DFT results

Formula	Symmetry	Case	Method	Remark	Result
HfLa3K3Se8	R-3m	-	DFT-HSE06	-	computed min. direct gap 2.51 eV; computed E_g (with SOC) 2.35 eV; computed minimum direct band gap with spin-orbit coupling 2.35 eV
Ta2Ir2SnGe	Pm	-	r2SCAN shifted to the HSE06 gap	-	static refractive index n(0) 3.92; electronic contribution to the dielectric constant 15.4; refractive index at 589 nm 4.68; optical birefringence (λ → ∞) 0.004; birefringence (λ = 589 nm) 0.024; lowest photon energy with direct absorption coefficient α_dir ≥ 1 μm⁻¹ 2.29 eV
Sn2AuMn	P-3m1	119Sn Mössbauer spectroscopy	DFT-r2SCAN	-	δ_IS (Sn, rel. to CaSnO3 or SnO2) 2.12 mm/s; electric quadrupole splitting at the tin nucleus -0.68 mm/s; principal EFG component V_zz at the Sn site 8.21 ×10²¹ V/m²; EFG asymmetry parameter η at the Sn site 0.00
CeLi2O3	Cmmm	-	DFT-r2SCAN	-	mean Bader effective charge Q_B of Li 0.90 e; mean Bader effective charge Q_B of Ce 2.31 e; mean Bader effective charge Q_B of O -1.37 e
InYSe3	P2_1/m	-	r2SCAN+rVV10	-	conduction-band effective mass 0.55 m_0
NiNb2Si2	Immm	-	DFT-r2SCAN	-	density of states at the Fermi level 0.24 per eV per atom
Al5InTi6	Immm	-	DFT-r2SCAN	-	Bader volume averaged over Ti sites 13.1 Å^3; Bader volume averaged over In sites 25.4 Å^3; Bader volume averaged over Al sites 18.9 Å^3
BiAl2Au10	Fmmm	-	DFT-r2SCAN	-	density of states at the Fermi level 0.30 per eV per atom
Pt2Rh9Cr	P4/mmm	-	DFT-r2SCAN	-	bare plasma frequency ω_pl 6.68 eV; root-mean-square Fermi velocity 4.37 ×10⁵ m/s; ρλ 5.33 ×10⁻¹⁶ Ω m²; minimum plasma energy ħω_p 5.99 eV; max. plasma freq. 7.00 eV; resistivity–mean free path product along the best axis 4.88 ×10⁻¹⁶ Ω m²
LiRbCsI3	Cmcm	-	r2SCAN+rVV10	-	principal EFG component V_zz at the Cs site -2.85 ×10²¹ V/m²; EFG asymmetry parameter η at the Cs site 0.66; modulus of the cesium nuclear quadrupole coupling e²Qq/h 0.236 MHz; maximum cesium nuclear quadrupole resonance (NQR) frequency 0.048 MHz; principal EFG component V_zz at the Rb site 1.04 ×10²¹ V/m²; EFG asymmetry parameter η at the Rb site 0.42
Sc5Si2Bi	I4/mcm	-	DFT-r2SCAN	-	DOS at the Fermi level (SOC included) 0.74 per eV per atom
AgCo6Y12	Im-3	-	r2SCAN+SOC	-	local orbital moment on Y for spin quantisation along the a axis -0.004 μB; local orbital moment on Co for spin quantisation along the a axis 0.042 μB; local orbital moment on Ag for spin quantisation along the a axis -0.011 μB
NiCo2Y3	P4/mmm	-	DFT-r2SCAN	-	σ_abs/V for a small spherical nanoparticle in water at λ = 400–700 nm 16 μm²/μm³; σ_abs/V for a small spherical nanoparticle in water at λ = 700–1350 nm 7.2 μm²/μm³
YOF	Pbca	-	DFT-r2SCAN	-	E(VB) − E(VB−1) 0.00 eV
C14H13BrO3	P-1	-	r2SCAN+rVV10 shifted to the HSE06 gap	-	lowest photon energy with direct absorption coefficient α_dir ≥ 1 μm⁻¹ 4.41 eV; computed onset–gap separation (E_onset − E_gap) 0.01 eV; lowest photon energy with direct absorption coefficient α_dir ≥ 10 μm⁻¹ 4.81 eV; optical absorption coefficient for vertical transitions at a wavelength of 589 nm 0.00 per μm; ideal solar cell efficiency for a 0.5 μm thick absorber with direct absorption only 0.0 %
Pd2Lu2O7	Fd-3m	-	DFT-r2SCAN	-	NN Pd–O separation 2.00 angstrom; NN Lu–O separation 2.17 angstrom
CuSeO3	C2/m	-	r2SCAN+rVV10	-	elastic stiffness C46 -5.4 GPa
AlAuSe2	P4_2/m	-	r2SCAN+rVV10	-	compression modulus 19 GPa
Pt9Sc2Y	P4/mmm	-	DFT-r2SCAN	-	imaginary part of the dielectric constant due to interband transitions at 3 eV 24; imaginary part of the dielectric constant due to interband transitions at 5 eV 10
SnGeF6	Fm-3m	-	DFT-HSE06	-	computed min. direct gap 5.46 eV; computed E_g (with SOC) 4.90 eV; computed minimum direct band gap with spin-orbit coupling 5.43 eV
AlMg2La3	P4/mmm	-	DFT-r2SCAN	metallic, and in good metals electrons carry most of the heat	B/G 1.72; speed of sound (longitudinal) 3.82 km s⁻¹; shear wave velocity 2.19 km s⁻¹; v_m 2.43 km s⁻¹; Debye temperature (Θ_D) 232 K; κ_min 0.47 W/m-K
quadruple perovskite Mn4Cu3BiO12	-	-	r2SCAN+U	-	saturation magnetisation μ_0M_s 0.60 T; spin polarization of the density of states at the Fermi level 100 %
Au6Zr2Mg	C2/m	-	DFT-r2SCAN	-	mean atomic volume 18.5 Å^3/atom
AlLi3Rb2O4	Ibam	-	DFT-r2SCAN	-	E above hull 0.0 meV per atom; cohesive energy 4.34 eV/atom; density ρ 3.55 g/cm³